Simulation summary

Compound	Symmetry	System	Functional	Remark	Result
(110)-oriented InPdTiZr surface	No. 99	6.4 Å thick layer	rev-vdW-DF2	-	work function φ 4.2 eV
MoPt6Ni5	Cmmm	Ga substituting for Pt (next to 2 Mo, 6 Ni and 4 Pt), 1 in 18	DFT (r2SCAN)	-	average DOS within approximately ±0.4 eV of the Fermi level 0.906 states/eV per atom; DOS spin polarization near EF -36.81 %; maximum site-projected spin moment 0.880 Bohr magnetons
(100)-oriented Ca₂CuFeO₃Se surface	No. 129	9.5 Å thick layer	DFT (PBEsol)	-	surface energy per unit area 0.8 J/m2
A15 AuTa₃	No. 223	Ru substitutional on Au (Ru_{Au}), 1/8 substitution	DFT (r2SCAN)	-	energy of substitution -1.3 eV
Al₂As₅Ga₄P	No. 146	neutral vacant Al site (Va_{Al}) (site 2 of 2), supercell size: 48 atoms, reference: pure elements	DFT (r2SCAN)	-	E_f 4.2 eV
As₃GaIn₅P₃	No. 8	neutral vacant In site (Va_{In}) (site 5 of 5), 36 atoms per supercell	DFT (r2SCAN)	-	mean outward NN displacement Δr around the defect -0.190 Å; max. displacement of host atoms 0.255 Å
Al₉MoTiW	No. 42	Si substitutional on Al (Si_{Al}) (next to 8 Al, 1 Mo, 1 Ti and 2 W), 1/27 substitution	rev-vdW-DF2	doubtful: it includes the strain energy of another functional's geometry	energy of substitution 0.6 eV
BrClSr	No. 129	neutral antisite Br on the Cl sublattice (Br_{Cl}), supercell size: 24 atoms, reference: pure elements	PBEsol+D3(BJ)	doubtful: it includes the strain energy of another functional's geometry	E_f 0.3 eV
(001)-oriented scheelite-type CsO₄Tc surface	No. 88	7.0 Å thick layer	DFT-LDA	-	ionisation energy 7.3 eV
Mn₂RhSe₈V	No. 2	-	BEEF-vdW	-	magnetic moment per atom 0.5 μ_B/atom
Au₃CuLa₂	No. 25	neutral vacant Cu site (Va_{Cu}), 24 atoms per supercell	r²SCAN+SOC	-	average DOS within approximately ±0.4 eV of the Fermi level 0.673 states/eV per atom
Pt3S3TeSe2	Cm	-	BEEF-vdW	-	heat of formation -0.3 eV per atom
(100)-oriented CHf₂NZr₂ surface	No. 65	15.1 Å thick layer	r²SCAN+SOC	-	average DOS within approximately ±0.2 eV of the Fermi level 0.568 states/eV per atom
(100)-oriented ordered CdS₀.₄Te₀.₆ surface	No. 44	4.4 Å thick layer	DFT (PBEsol)	-	conduction band minimum below the vacuum level 3.6 eV
CdF₇TlZr	No. 63	neutral vacant F site (Va_{F}) (site 4 of 4), 40 atoms per supercell	DD-RSH-CAM	-	total spin magnetic moment of the cell 1 Bohr magnetons
Mg3RuZn8	P3m1	Sn substituting for Mg (next to 1 Mg, 3 Ru and 12 Zn), 1 in 9	DFT (r2SCAN)	-	energy of substitution 1.2 eV
La3B2N4	Immm	(100) surface, 3.6 Å film	N12	-	average DOS within approximately ±0.2 eV of the Fermi level 0.497 states/eV per atom
cubic CaSiO3 perovskite	Pm-3m	Re substituting for Si, 1 in 8	DFT (PBEsol)	-	total spin magnetic moment of the cell 3 Bohr magnetons; maximum site-projected spin moment 1.444 Bohr magnetons
SnSi5C3Ge3	Pmm2	B substituting for C (site 1 of 3), 1 in 12	DFT (PBEsol)	-	energy of substitution -1.0 eV
FeCo3Pt2Ni6	Immm	-	DFT (r2SCAN)	-	average DOS within approximately ±0.4 eV of the Fermi level 0.813 states/eV per atom; DOS spin polarization near EF -64.81 %; maximum site-projected spin moment 3.137 Bohr magnetons; enthalpy of mixing ΔH_mix from the Immm end members FePt₅Ni₆ and FeCo₅Ni₆ 0.962 meV/atom
WCl2Br2	Immm	neutral W-on-Br antisite (site 1 of 2), 30-atom cell	SCAN+rVV10	-	total spin magnetic moment of the cell 1.001 Bohr magnetons; maximum site-projected spin moment 0.753 Bohr magnetons
BaIn2Te4	I422	-	hybrid DFT (HSE06)	-	lattice parameter along the a axis 8.667 Å; c lattice constant 7.146 Å; D_calc 5.429 g/cm³; mean nearest-neighbour distance 2.933 Å; minimum atomic pair distance r_min 2.812 Å
Pd4SnPb	Pmn21	-	mBEEF	-	average DOS within approximately ±0.4 eV of the Fermi level 0.382 states/eV per atom
AuPt₂Sr₄	No. 166	-	r²SCAN+rVV10	doubtful: it includes the strain energy of another functional's geometry	heat of formation -0.7 eV per atom